{"compound": "HfSn2S3Se3", "space_group": "Cm", "method": "r²SCAN+rVV10", "electron effective mass m* [m0]": 0.70}
{"compound": "GeSiN2O", "space_group": "Cc", "system": "+1.5% biaxial strain in the (100) plane", "method": "GGA-PBE", "remark": "doubtful", "directionally averaged hole effective mass (harmonic mean) [m0]": 5.601}
{"compound": "Ge5Si7", "space_group": "P3m1", "system": "-2% uniaxial strain along [1-100]", "method": "GGA-PBEsol", "lattice parameter along the a axis [angstrom]": 3.847, "cell parameter along the c axis [angstrom]": 19.36, "crystal density [g/cc]": 3.696, "⟨dNN⟩ [angstrom]": 2.373, "shortest Si–neighbor distance in the first coordination shell [angstrom]": 2.355, "first-shell Si bond distance (max.) [angstrom]": 2.413}
{"compound": "Sr2HfMoN4", "space_group": "C2/m", "method": "SevenNet-l3i5 (machine-learned potential)", "E_f [eV atom⁻¹]": -0.96}